We ran hybrid DFT (HSE06) on As on N's site next to Ca on Ga's site in wurtzite GaN [P63mc] (charge 0, spin 1/2, about C3v symmetry, nucleus: Ga with 4 N at 1.96 to 1.97 Å, 3.12 Å from the atom with the most spin) (remark: the isotropic part lacks core polarization) and found that its A_iso(⁶⁹Ga) is -12.9 MHz and its anisotropic part (A∥ − a_iso)/2 of the ⁶⁹Ga hyperfine interaction is 0.39 MHz.

We ran rev-vdW-DF2 on CCN* dissociation into CN* and C* on Pt(111) (remark: not checked against measurements) and found that its reaction energy with each species adsorbed separately is 0.31 eV.

We ran DFT (r2SCAN) on O vacancy close to the Al₀.₂₅Ga₀.₇₅N(0001)/Al₂O₃ interface (1.1 Å into the amorphous Al2O3 from interface 1, the Ga face, (0001), of Al0.25Ga0.75N against Al2O3, total charge 0, reaction: the O vacancy + H2 → 2 H on its cations) (remark: one path at one site in one model; the start was held apart, and is no minimum; a doubtful saddle; no saddle lies above both ends; only H's modes are counted; not checked against measurements) and found that its ΔE_ZPE‡ (forward, H) is 0.000 eV, its zero-point energy of the transition state minus that of the reactant state, with deuterium is 0.000 eV, its zero-point energy correction to the reverse barrier for hydrogen is -0.032 eV, its ZPE correction to the reverse activation energy (D) is -0.023 eV, its ΔE_ZPE (reaction, H) is 0.032 eV and its zero-point energy contribution to ΔE of reaction, with deuterium is 0.023 eV.

When gaseous Ge(dmae)2⁻ (doublet, rearranged, anion of: bis(2-dimethylaminoethoxo)germanium) is calculated with ωB97X-D3(BJ) (remark: the ion is at best metastable), the zero-point vibrational energy is 7.827 eV.

When a (100) superlattice of anatase TiO2 and HfO2 (2 and 1 cation planes in turn, stress-free, space group Imma, the ideal anatase cell's axes, single domain at 0 K and fixed strain) is calculated with r2SCAN+rVV10 with PBEsol's Born charges and ε∞ (remark: this method missed its lab check; functionals give different space groups), the average static permittivity ⟨εs⟩ is 54.5, the static permittivity ε⊥ perpendicular to the layers is 48.9, the static relative permittivity along the a axis is 48.9, the static permittivity εb is 90.5 and the zero-frequency relative permittivity for E ∥ c is 24.2.

We ran ωB97X-D3(BJ) on gaseous Ni(CH3NC(CH2)NCH3)(Me-amd) (Me-amd: N,N'-dimethylacetamidinate) and found that its permanent electric dipole moment (μ) is 2.37 D.

When a neutral As atom on Si's site in clean Si(001)-2×1, strained by +1.5% in its plane (2.44 nm² cell) is calculated with r2SCAN+rVV10 (remark: a carrier lies partly on the slab's underside; its k-points omit Γ, so the gap may be too wide; the reference's carrier lies at the surface, so it depends on that one's depth), the highest occupied level of the slab (with As in the sixth atomic layer, relative to vacuum) is -5.03 eV, the lowest unoccupied level of the slab (with As in the sixth atomic layer, relative to vacuum) is -4.90 eV, the highest occupied level of the slab (with As in the ninth atomic layer, relative to vacuum) is -5.01 eV and the lowest unoccupied level of the slab (with As in the ninth atomic layer, relative to vacuum) is -4.89 eV.

When the band of the antisymmetric C-H stretch of CH3 bonded to N (the lower in wavenumber of 2 such; 9 modes per cell) at the reacting site after the step Ge-H* + Hf(NMe2)4 → Ge-Hf(NMe2)3* + HNMe2 on Ge(111) with a full monolayer of H in on-top sites (cell area 1.2 nm²) is calculated with r2SCAN+rVV10 (remark: not checked against measurements; the product may have lower forms), the IR band intensity per simulation cell (electric field along the surface normal) is 120 km/mol.

When the reaction Ru(EtCp)2* → Ru(cyclo[C(CHCH3)CHCHCHCH])(EtCp)* + H* on Ru(0001) precovered with 3.8 CO per nm² (surface cell area 1.59 nm²) is calculated with harmonic transition-state theory on rev-vdW-DF2 (remark: this method missed its lab check on clean surfaces' barriers; may be too fast, as any rise to the separated fragments isn't counted), the log10 of the rate constant of the forward reaction in s⁻¹ at 200 °C is 9.5, the log10 of the rate constant of the forward reaction in s⁻¹ at 300 °C is 10.1 and the log10 of the rate constant of the forward reaction in s⁻¹ at 400 °C is 10.5.

We ran DFT (r2SCAN) on Ca-doped wurtzite ZnS with Ca on 8.33% of cation sites (0 GPa, Zn₄₄Ca₄S₄₈ quasirandom supercell, single configuration) (remark: not checked against measurements) and found that its a is 3.871 Å and its c is 6.277 Å.

We ran DFT (r2SCAN) on an O atom (bonded to 3 Ga; 2.64 Å from the defect) at an O vacancy holding one H (charge +1; as H on metal; the missing O was bonded to 3 Ga; nearest metals Ga at 1.6 Å, Ga at 2.8 Å, Ga at 3.0 Å, Ga at 3.1 Å and Ga at 3.3 Å) in Ga₂O₃ with an amorphous structure (remark: such values missed their lab check; a learned potential made the glass) and found that its ¹⁷O QCC (C_Q) is 4.96 MHz and its η (EFG) is 0.55.

When a pair made of Si-site vanadium and a C-site vacancy in 4H-SiC (4H polytype, charge 0, spin 1/2, on the hexagonal site of C and the hexagonal site of Si, about Cs symmetry, nucleus: Si with 3 C at 1.88 to 1.93 Å, 2.72 Å from the atom with the most spin) is calculated with DD-PBE0 on HSE06 geometries, the net unpaired spin inside the atomic Voronoi polyhedron is -0.133 electrons.

We ran r2SCAN+rVV10 on the band of the O-H stretch of hydrogen-bonded OH bonded to Si (one mode per cell) at the reacting site after the step O-HfCl3* + O → O-HfOCl2* + Cl (earlier: HfCl4 binds at O-H and loses Cl as HCl) on OH-terminated α-cristobalite SiO₂(101) with 4.9 single Si-OH groups per nm² (cell area 1.6 nm²) (remark: not checked against measurements; the product may have lower forms) and found that its IR band intensity per simulation cell (electric field along the surface normal) is 250 km/mol.

When the Ti_Mg–V_Mg complex in rock salt MgO (charge +1, spin 1/2, about Cs symmetry, nucleus: O with 5 Mg at 2.01 to 2.05 Å, 3.05 Å from the atom with the most spin) is calculated with hybrid DFT (HSE06) (remark: HSE06, which gave the structure, may spread the hole too far), the Np↑ − Np↓ in the atom's PAW sphere is 0.034 electrons.

When interstitial gold atom at a 30° Shockley partial dislocation in cubic Si [Fd3̄m] (Burgers vector 1/6⟨112⟩, line along ⟨110⟩, glide plane (111), core structure: glide set, with its core atoms paired along the line, one defect per 15.4 Å of line) is calculated with DFT (r2SCAN) (remark: this method missed its lab check), the segregation energy to the dislocation with EF at VBM + 0.14 eV, sign chosen so that positive means attraction is 1.47 eV and the segregation energy to the dislocation with EF at VBM + 0.73 eV, sign chosen so that positive means attraction is 1.92 eV.

When rock-salt AlN co-doped with 8.33 at.% Ga and 8.33 at.% Gd (cation basis) (0 GPa, Al₄₀Ga₄Gd₄N₄₈ quasirandom supercell, single configuration) is calculated with r2SCAN+rVV10, the crystal volume per cation-sublattice site is 18.03 Å3.

When Hf(NH₂)F₄(ad) → Hf(HF)(NH)F₃(ad) on HfN(100) (Hf/N-terminated) is calculated with harmonic transition-state theory on rev-vdW-DF2 (remark: this method missed its lab check on barriers), the log10 of the rate constant of the forward reaction in s⁻¹ at 200 °C is -12.2, the log10 of the rate constant of the forward reaction in s⁻¹ at 300 °C is -7.7, the log10 of the rate constant of the forward reaction in s⁻¹ at 400 °C is -4.5 and the log10(k_rev/s⁻¹) at 300 °C is 11.3.

We ran HSE06 ΔSCF on r2SCAN+rVV10 geometries on a surface Al atom (bonded to 3 O, and to N of the adsorbate; 0.5 Å above the adsorbate-free surface's top heavy atom) beside the adsorbed product of the step SiH3* → SiH2* + H* (earlier: SiH3(NiPr2) dissociates at its bond to NiPr2) on bare α-Al2O3(0001) (coverage 0.73 per nm²) (remark: its lab check passed, but had no case like this; the product may have lower forms) and found that its Al 2p3/2 CLS relative to the substrate component is -0.28 eV.

We ran LAK on r2SCAN geometries on a Zn atom (bonded to 4 O at 1.89 to 1.95 Å) in amorphous 3:2:1 indium-gallium-zinc oxide (undefected host, quenched structure no. 8) (remark: such values missed their lab check; a learned potential made the glass) and found that its C_Q(⁶⁷Zn) is 16.8 MHz.

We ran DD-PBE0 on r2SCAN geometries on an extra Ag atom in amorphous SiOₓ with x = 1.5 (charge +1, mean over cells) (remark: not checked against measurements; the glass is a bond-switching model) and found that its barrier to diffuse 10 Å from its lowest-energy site is 0.32 eV.

When an adlayer of NH on Al/Cu-terminated η2-CuAl(001) (axes b < c < a) (surface cell area 1.23 nm²) is calculated with r2SCAN+rVV10//rev-vdW-DF2 (remark: not checked against measurements), the adsorbate formation energy averaged over the layer, 0.8 nm⁻², with chemical potentials set by NH₃(g) and H₂(g) is -0.33 eV.

When the reaction Si3H8* → SiH3SiHSiH3* + H* on Si-terminated CoSi2(111) precovered with 2.7 Me-amd per nm² (1.49 nm² cell, Me-amd: N,N'-dimethylacetamidinate) is calculated with RPBE//rev-vdW-DF2 (remark: the layer rearranges into a lower form than its reference; the layer has a lower arrangement that the search missed; the surface itself rearranges; the layer rearranges into a higher form than its reference, and a lower one may exist), the ETS − E(separately adsorbed products) is 0.23 eV.

When the reaction Ni(tmeda)Cl2* + H* → Ni(tmeda)Cl* + HCl* on Al-terminated Ni2Al3(10-11) (tmeda: tetramethylethylenediamine) is calculated with optB88-vdW//rev-vdW-DF2 (remark: this method puts whole depositions too far uphill), the reaction energy with each species adsorbed separately is 1.73 eV.

When F at the Σ17 (410)[001] symmetric tilt grain boundary in fcc Cu (one solute atom per 0.79 nm²) is calculated with RPBE (remark: only its sign in r2SCAN was checked against measurements), the free-surface minus interface segregation energy per solute atom (Rice-Wang, negative = embrittling), with the solute at its as-cleaved surface site is -1.29 eV.

When C on O's site in monoclinic ZrO2 [P21/c] (on the O site with 3 Zr neighbours at a mean 2.09 Å, net spin 1 μB at charge +5 and 0 μB at charge +4, in a metastable form at charge +4) is calculated with hybrid DFT (HSE06) (remark: it has rearranged away from the named sites; one charge is never the lowest (negative U); the host also self-traps holes; such energies were too low in their lab check), the vertical photoluminescence energy for hole capture at charge +4 is 0.92 eV and the E_abs for hole photoemission to the valence band from q = +5 (vertical) is 4.28 eV.

When vacancy-mediated migration of In in cubic TiN [Fm3̄m] (N-site substitutional–vacancy pair, vacancy also on the N site) is calculated with optB86b-vdW on r2SCAN geometries (remark: the same calculation in r2SCAN missed its lab check; an upper bound), the activation energy of diffusion at a fixed vacancy concentration is 3.04 eV.

We ran LAK on r2SCAN geometries on an O atom (bonded to 3 In; 3.03 Å from the defect) at interstitial H (charge -1; as H on metal; nearest metals In at 1.9 Å, In at 2.0 Å, In at 2.8 Å, In at 3.0 Å and In at 3.3 Å) in In₂O₃ with an amorphous structure (remark: such values missed their lab check; a learned potential made the glass; usually not the lowest form at this charge) and found that its ¹⁷O QCC (C_Q) is 4.94 MHz.

When an O atom (neighbours Zn at 2.03 Å (which has 4 O), In at 2.14 Å (5 O), In at 2.25 Å (6 O), In at 2.29 Å (6 O); 2.67 Å from the defect) at an O vacancy (charge 0; the missing O was bonded to 3 In and 1 Zn; nearest metals In at 1.7 Å, In at 2.2 Å, Zn at 2.3 Å, In at 2.7 Å and Zn at 3.4 Å) in amorphous In-Zn oxide (In:Zn = 2:1) (1 eV broadening, energy scale calibrated to ZnO's measured peak) is calculated with r2SCAN with a full core hole (remark: not checked against measurements; a learned potential made the glass; it may ionize in a larger cell), the O K-edge absorption cross section at the 1st of 2 peaks is 1.01 Mb and the O K-edge XANES peak height (absolute cross section, 2nd of 2 peaks) is 0.72 Mb.

We ran PBEsol ΔSCF on r2SCAN+rVV10 geometries on a C atom (bonded to H and 2 C, and to Si of the surface) of intact adsorbed hexafluoroacetylacetone (enol) on clean β-Si₃N₄(0001) surface (adsorbed at an areal density of 0.67/nm²) (remark: its lab check passed, but had no case like this; the surface is metastable, as it has a lower form; at best metastable, as a reacted form is lower) and found that its C 1s binding energy (referenced to the vacuum level of the adsorbate-free surface, calibrated to one measured line) is 290.88 eV.

When thermal ALD of Ni on Ni(111) from Ni(CH2CHCH2)Cp, then O3, then H2 (doses: 10 Pa for 2 s then 100 Pa for 10 s then 100 Pa for 10 s, with 5 s purges) is calculated with a mean-field microkinetic model on rev-vdW-DF2 (worse than guessing on published processes) (remark: this model missed its lab check; may miss an oxide, with no Hubbard U; the model has no sink for the precursor's carbon, so any that stays limits growth; self-limited growth), the net Ni loading per cycle at T = 300 °C is 2.1 atoms/nm² and the net Ni loading per cycle at T = 400 °C is 2.2 atoms/nm².

When the bond-breaking step HCOOH* → HCO* + OH* on Rh(211) with a pre-adsorbed (Cp) layer of 1.7 nm⁻² (surface cell area 1.78 nm²) is calculated with rev-vdW-DF2 (remark: this method missed its lab check on clean surfaces' barriers; the search may have missed a lower arrangement of the layer), the intrinsic activation energy of the surface step, from the adsorbed reactant is 0.63 eV and the ETS − E(separately adsorbed products) is 1.15 eV.

When a shorted capacitor of polar (Pca21) Hf0.5Zr0.5O2 (001) between Ta-ended TaN(111) electrodes (8 cation planes thick, ordered alloy, rock-salt TaN strained to fit the film, abrupt single-domain model, polarization counted from cubic fluorite, with 1/2 N added for each outermost cation at its top interface, polarized toward the top interface, at the interface that the polarization points toward) is calculated with r2SCAN+rVV10 (remark: not checked against measurements; an electrode reconstructed; the film became distorted at an interface; the film reconstructed here), the interlayer spacing between the last cation layer of the film and the first electrode layer is 2.79 Å, the vertical buckling in the electrode's terminating layer at the interface is 0.27 Å, the areal Bader charge density of the nearer half of the electrode is 9.38 e/nm², the average Bader charge per N atom in the film's outermost N layer is -1.73 e, the average Bader charge per O atom in the film's outermost O layer is -1.33 e and the furthest extent of the film's nitrogen beyond its last cation layer towards the electrode is 1.44 Å.